First-principles data

formula & symmetry & case & functional & work function [eV] \\
\hline
BaZn2AlSn(100) & No. 107 & 6.9 Å film & DFT-HSE06 & 3.55 \\